DFT results

Task: estimate the r²SCAN result for Pd7In3 in C2/m, #12.
Answer: product of resistivity and electron mean free path along the least favourable axis 23.5 ×10⁻¹⁶ Ω m²

Task: estimate the HSE06 result for Bi2RhS4 in C2/m, #12.
Answer: theoretical direct band gap 0.19 eV

Task: estimate the r2SCAN+SOC result for Rb2RhAgH6 in P-3m1, #164.
Answer: valence-band spin-splitting energy 0.00 meV, valence-band spin-splitting coefficient α 0.00 eV Å, spin splitting of the conduction band 0.00 meV and k-linear conduction-band spin-splitting coefficient 0.00 eV Å

Task: estimate the r2SCAN+U result for Ca2CoHfO6 in P21/c, #14.
Answer: bulk elastic modulus 182 GPa

Task: estimate the r²SCAN result for Sr2RuAuN in P4/mmm, #123 (remark: metallic, and in good metals electrons carry most of the heat).
Answer: bulk modulus divided by modulus of rigidity 1.94, P-wave velocity V_P 4.17 km s⁻¹, shear wave velocity 2.31 km s⁻¹, mean acoustic wave velocity 2.57 km s⁻¹, Debye temperature T_D 273 K and κ_L,min 0.62 W/m·K

Q: What does r²SCAN give for Ni2PdPt9 in P4/mmm, #123?
A: The absolute value of the spin moment μ_S at the Ni site (SOC included) is 1.03 μB, the absolute value of the spin moment μ_S at the Pd site (SOC included) is 0.13 μB, the absolute value of the spin moment μ_S at the Pt site (SOC included) is 0.21 μB and the total spin magnetization with SOC is 3.87 μB per formula unit.

Task: estimate the r²SCAN result for Zr2SnSb2 in P4/mbm, #127.
Answer: density of states at the Fermi level 0.50 per eV per atom

Task: estimate the r²SCAN result for Li2(UO2)3(P2O7)2 in P-1, #2.
Answer: zz component of the Li electric-field-gradient tensor in its principal axis system 0.063 ×10²¹ V/m², EFG asymmetry (Li) 0.65, Li NQCC (absolute value) 0.061 MHz and highest pure quadrupole resonance frequency of lithium 0.033 MHz

Q: What does r²SCAN give for Hf3Ti2Sn in Cmmm, #65?
A: The E_f is -0.17 eV per atom.

Q: What does r2SCAN+rVV10 give for RaThP2 in R-3m, #166?
A: The average Ra Bader charge is 1.36 e, the average Th Bader charge is 2.11 e and the average P Bader charge is -1.73 e.

Q: What does r2SCAN+rVV10 give for Y6CTe5 in C2/m, #12?
A: The Re(ε) at 633 nm is 3.9 and the imaginary part of the relative permittivity at 633 nm is 4.0.

Task: estimate the r2SCAN+rVV10 result for C13H13N3O5 in P-1, #2.
Answer: distance to the convex hull 358 meV per atom, atomisation energy per atom 4.87 eV per atom and density 1.54 g/cm^3

Task: estimate the r²SCAN result for the 119Sn Mössbauer spectrum of Rb2SnSi3O9 in P63/m.
Answer: isomer shift (IS) at the Sn site relative to CaSnO3 or SnO2 -0.26 mm/s, quadrupolar splitting for Sn 0.18 mm/s, zz component of the Sn electric-field-gradient tensor in its principal axis system -2.22 ×10²¹ V/m² and EFG asymmetry (Sn) 0.00

Task: estimate the r²SCAN result for GdPd2Si in Pnma, #62.
Answer: saturation magnetization 1.18 T and P(E_F) 23 %

Task: estimate the r²SCAN result for La5In3O in I4/mcm, #140.
Answer: d_NN(La–O) 2.39 Å, In–In nearest-neighbor distance 3.02 Å and d_NN(La–In) 3.38 Å

Q: What does r²SCAN give for Li2PaPuO6 in R-3?
A: The magnetic moment is 0.30 μ_B/atom.